First-principles data

With PET-OMat-S (machine-learned potential), we obtain for ordered SnGe1.5Si0.5N4 (space group No. 160) (+1.5% strain along the [0001] axis, no transverse cell relaxation) a total energy per atom referenced to zero strain of 2.929 meV atom⁻¹ and a longitudinal stress in uniaxial tension (+) or compression (−) of 5.464 GPa. With DFT (LDA), we obtain for ordered AlP0.6As0.2Sb0.2 (space group No. 160) (remark: doubtful: it includes the strain energy of another functional's geometry) an E_form of -0.4 eV per atom.